Computed values

Compound	Space group	System	Method	Remark	Result
corundum (Al<sub>2</sub>O<sub>3</sub>)	-	nearest-neighbor H<sub>i</sub>–Ga<sub>Al</sub> pair, net spin moment: 0 μB for charge +1, 1 μB for charge 0, metastable defect configuration for charge 0	DD-r2SCAN	one charge is never the lowest (negative U); such values missed their lab check	relaxation energy (charge +1, from the geometry of charge 0) 2.09 eV; Huang Rhys factor (charge +1, from the geometry of charge 0) 35; effective phonon energy (charge +1, along the +1/0 configuration coordinate) 54 meV; effective phonon energy (charge 0, along the +1/0 configuration coordinate) 50 meV; emission width at 0 K (hole capture at charge 0) 0.77 eV
Mo lattice self-diffusion	-	-	DFT-PBEsol	the same calculation in r2SCAN missed its lab check	migration barrier of the Mo self-interstitial 0.03 eV
gas-phase dissociative electron attachment e⁻ + Te(OiPr)2 → Te(OiPr)⁻ + OiPr	-	-	ωB97M-V//ωB97X-D3(BJ)	not checked against measurements	thermochemical threshold energy at 0 K 0.54 eV
surface decomposition of CH<sub>2</sub>N* to CH<sub>2</sub>* + N* on the Al termination of Ni<sub>2</sub>Al<sub>3</sub>(10-11)	-	-	optB88-vdW//rev-vdW-DF2	the same calculation in rev-vdW-DF2 missed its lab check; a structure isn't fully relaxed	activation barrier from the adsorbed reactant 1.00 eV
hydroxylated α-cristobalite SiO<sub>2</sub>(101) (single silanols, 4.9 OH/nm²)	-	C atom (in C7H9O3Ru; bonded to H, O and 2 C; one of 2 alike) of the adsorbed product of the step O-Ru(EtCp)* + O3 → O-Ru(EtCpO3)* (earlier: Ru(EtCp)(dmpd) binds at O-H and loses dmpd as Hdmpd; dmpd = 2,4-dimethylpentadienyl), coverage = 0.61/nm2	r2SCAN ΔSCF on r2SCAN+rVV10 geometries	not checked against measurements; the product may have lower forms	core-level C 1s binding-energy shift (relative to C bonded to H, 2 C and Ru in gaseous Ru(EtCp)(dmpd), C-C 1.43 Å, C-Ru 2.22 Å) 2.10 eV; initial-state part of the C 1s shift (relative to C bonded to H, 2 C and Ru in gaseous Ru(EtCp)(dmpd), C-C 1.43 Å, C-Ru 2.22 Å) 2.15 eV; final-state (screening) part of the C 1s shift (relative to C bonded to H, 2 C and Ru in gaseous Ru(EtCp)(dmpd), C-C 1.43 Å, C-Ru 2.22 Å) -0.05 eV
ZrS<sub>2</sub>/CuInP<sub>2</sub>Se<sub>6</sub> heterostructure (monolayer on polar monolayer)	-	√3×√3-on-1×1 heterostructure, rotation angle θ = 30°, misfit strain in the polar layer, which is polarized toward the ZrS<sub>2</sub> on its Cu-containing side	rev-vdW-DF2 with spin-orbit coupling	not checked against measurements; rough, as the gap is nearly or fully closed	valence band maximum relative to the vacuum above (at Γ in the supercell's folded zone) -5.576 eV; share of the valence band maximum on layer 1 from the bottom 100 %; share of the valence band maximum on layer 2 from the bottom 0.00 %; conduction band minimum relative to the vacuum above (at M in the supercell's folded zone) -5.495 eV; share of the conduction band minimum on layer 1 from the bottom 3 %; share of the conduction band minimum on layer 2 from the bottom 97 %
free-standing (001) slab of monoclinic (P21/c) Hf<sub>0.5</sub>Zr<sub>0.5</sub>O<sub>2</sub> with 6 cation layers	-	Hf and Zr alternating by plane, 2×1 in-plane cell, bare surfaces, substitutional Dy on Hf (2) and O vacancies (1) per 53 Å² cell, dopants in the subsurface cation layer at the face with the lower undoped vacuum level	r2SCAN+rVV10	not checked against measurements; the k-mesh can miss a band edge; 4f levels left out	ionisation energy (face with the higher vacuum level before doping) 8.14 eV; ionisation energy (face with the lower vacuum level before doping) 8.27 eV; electron affinity (face with the higher vacuum level before doping) 4.23 eV; electron affinity (face with the lower vacuum level before doping) 4.36 eV; computed band gap (counting any surface states) 3.91 eV
HfO2	Pca21	Ta on Hf's site next to interstitial H, charge -3, spin 1/2, about C1 symmetry, nucleus: Hf with 7 O at 2.04 to 2.27 Å, 3.47 Å from the atom with the most spin	r2SCAN on HSE06 geometries	hardly checked against measurements for such a metal; the electron may be partly the host's own; the isotropic part lacks core polarization	isotropic ¹⁷⁷Hf hyperfine coupling a 16.0 MHz; axial ¹⁷⁷Hf hyperfine coupling b (A∥ = a + 2b) 0.19 MHz
dimerized Si(100) (2×1) with a monolayer of F, one on each dimer atom	-	C atom (in CO2; bonded to 2 O, and to Si of the surface) of reacted CO2 (inserted into a surface Si-Si bond), coverage = 0.85/nm2	r2SCAN on r2SCAN+rVV10 geometries	other products may be lower; less sure, as electrons probably drifted into a level that the hole pulls down	Bader charge of C (with the core hole, counting its charge) 0.28 e; adsorbate's gain of Bader electrons with the core hole (which overstates the charge transfer) 0.54
O<sub>2</sub>(ads) → 2 O(ads) on Ru(0001) covered with 9.8 CO nm⁻²	-	supercell area of 1.02 nm²	rev-vdW-DF2	-	O-O distance in the transition state (breaking bond) 1.63 Å; magnitude of the transition state's imaginary frequency (rigid slab) 463 cm-1; net Bader charge on the adsorbate in the transition state -0.93 e; zero-point correction to the forward barrier -0.03 eV
pristine W(110)	-	C atom (bonded to 3 H and C; one of 2 alike) of intact adsorbed SiMe3(NEt2), coverage = 0.88/nm2	r2SCAN+rVV10	-	bond length C-H 1.09 Å; bond length C-C 1.52 Å; height above the adsorbate-free surface's top heavy atom 4.1 Å
rutile GeO2	P42/mnm	N on O's site next to interstitial H, charge +1, Cs symmetry, local vibrational mode: the 3rd highest of 3, a bend or wag of H across its bond to O	DFT-r2SCAN	-	harmonic wavenumber 935 cm-1; harmonic wavenumber (¹⁸O in place of ¹⁶O at an O 0.99 Å from the defect's H) 931 cm-1
reaction Ti(CH3)Cl3* → Ti(CH2)Cl3* + H* on Al-terminated γ-TiAl(110) precovered with 3.7 CH3CH(CH2)CH3 per nm²	-	supercell area of 1.37 nm²	harmonic transition-state theory on optB88-vdW//rev-vdW-DF2	the same calculation in rev-vdW-DF2 missed its lab check on clean surfaces' barriers; the layer rearranges into a higher form than its reference, and a lower one may exist; the barrier may be too high, as the path starts above the reactants' lowest state; the surface itself rearranges; may include a further rebuilding of the surface; may be too fast, as any rise to the separated fragments isn't counted	log10 of the forward rate constant in s⁻¹ (200 °C) 9.2; log10 of the forward rate constant in s⁻¹ (300 °C) 10.0; log10 of the forward rate constant in s⁻¹ (400 °C) 10.5
4H-SiC	#186	nearest-neighbor S<sub>C</sub>–B<sub>C</sub> pair, 4H, charge -1, sites C[4 Si, 1.88–1.90 Å] and C[4 Si, 1.89 Å]	DFT-r2SCAN	-	Bader charge of Si (one atom 3.6 Å from the defect's centre) 2.00 e; Bader charge of C (one atom 3.9 Å from the defect's centre) -2.74 e; Bader charge of C (mean over 3 atoms 4.1 Å from the defect's centre) -2.76 e; Bader charge of C (one atom 4.5 Å from the defect's centre) -2.81 e; Bader charge of C (one atom 4.7 Å from the defect's centre) -2.73 e; Bader charge of C (one atom 5.6 Å from the defect's centre) -2.73 e
amorphous In-Zn oxide (In:Zn = 1:5)	-	O atom (of a hydroxyl; neighbours Zn at 1.94 Å (which has 4 O), Zn at 2.03 Å (4 O), Zn at 2.26 Å (4 O); H at 0.983 Å; 0.98 Å from the defect) at interstitial H (charge +1; as a hydroxyl; nearest metals Zn at 2.2 Å, Zn at 2.4 Å, Zn at 2.4 Å, Zn at 2.7 Å and In at 2.7 Å)	LAK ΔSCF on r2SCAN geometries	a learned potential made the glass; includes a lasting rearrangement of the glass; without the cell's charged background, about 0.2 eV higher per unit of positive charge	core-level O 1s binding-energy shift (relative to its element's mean in the defect-free film) 1.67 eV
reaction Ni(CH2CHCH2)2* → Ni(CH2CHCH2)(CH2CCH2)* + H* on Ni-terminated δ-Ni2Si(100) (axes b < a < c) precovered with 7.6 H per nm²	-	supercell area of 1.05 nm²	RPBE//rev-vdW-DF2	the layer rearranges into a higher form than its reference, and a lower one may exist; the barrier may be too low, as DFT didn't follow the whole path	activation barrier from the adsorbed reactant 1.10 eV; energy of the transition state relative to the gas-phase reactant 0.40 eV